Calculations on zabuyelite (lithium carbonate) (partner: Li(110)) with DFT-r2SCAN yield a work of adhesion Wad on Li(110) (r2SCAN) of 0.20 J/m^2, a r2SCAN wetting ratio with Li(110) of 0.19 and an interface energy γ_int with the (110) face of lithium from r²SCAN of 0.57 J/m^2. With DFT-r2SCAN, we obtain for ordered MnAs0.5P0.5 [Pmmn] a density of 5.64 g/cc, an energy above the convex hull of competing phases of 10 meV atom⁻¹, a cohesion energy of 3.67 eV/atom and a density of states at the Fermi level of 0.45 per eV per atom. With PBEsol+DMFT at 600 K with a fixed double counting, we obtain for L21 Ni2MnSb (double counting: fixed, kelvin: 600) a smaller of the magnetic-ion shares of the valence and conduction band edge states in DMFT, taken as 0 when no gap exists or a wide band sets it of 0.0 %. Calculations on manganotapiolite (manganese tantalate) with DFT-r2SCAN yield a misfit strain for the best symmetry-preserving match to Ni(001) of 3.1 %, a smallest commensurate supercell area on Ni(001) with at most 2% strain of 175 Å², a misfit strain ε on Ni(001) (optimal simple match with symmetry preserved) of 3.1 % and a misfit strain for the best simple lattice match to Ni(001) of 3.1 %. With r2SCAN+U, we obtain for iron(III) fluoride [P6_322] a misfit strain for the best symmetry-preserving match to Ni(111) of 1.1 %, a smallest commensurate supercell area on Ni(111) with at most 2% strain of 21 Å² and a misfit strain for the best simple lattice match to Ni(111) of 1.1 %. Calculations on cubic perovskite thallium manganese chloride (transition: Néel) with r2SCAN+U fit to orders, Monte Carlo yield a Néel point from a spin-model fit to magnetic orders of 105 K. Measurements on TlMnCl3 (phase not stated) find a Néel temperature of 118 K (neutron scattering). With DFT-r2SCAN, we obtain for Mn2Co4BeSi [P4/mmm] an E_f of -0.28 eV/atom. With DFT-r2SCAN, we obtain for CsSrAs [P4/nmm] a density of 3.94 g/cc and a cohesion energy of 2.79 eV/atom. Calculations on Cr4O [C222] with DFT-r2SCAN yield a largest local moment of 2.69 Bohr magnetons, a spontaneous magnetization of 0.00 T and a magnitude of the spin polarisation P at the Fermi energy of 0.0 %. Calculations on anti-Ruddlesden-Popper Ba4Sb2O [I4/mmm] with r2SCAN+rVV10 yield an E_f of -1.81 eV/atom. Calculations on Cu2Ni7O9 [I4/mmm] with DFT-r2SCAN yield a largest local moment of 1.57 Bohr magnetons and a spontaneous magnetization of 0.00 T. Calculations on Fe3In2F15 [P4/mmm] with r2SCAN+U yield an average volume per atom of 15.8 A^3/atom. Calculations on Ba2Fe2O5 [P4/mmm] with DFT-r2SCAN yield a density of 6.06 g/cc and a cohesion energy of 5.37 eV/atom. With r2SCAN+U, we obtain for Fe3CrO6 [R32] a magnetization M of 0.00 Bohr magnetons per atom. Calculations on Ba2AlF7 [P4_2/m] with DFT-r2SCAN yield a static relative permittivity of 7.6. With DFT-PBE, we obtain for Co5Si2 [R-3m] a largest local moment of 1.56 Bohr magnetons, a spontaneous magnetization of 0.89 T, a magnitude of the spin polarisation P at the Fermi energy of 52 % and an energy change from FM to the most stable non-FM ordering of 52 meV per magnetic atom.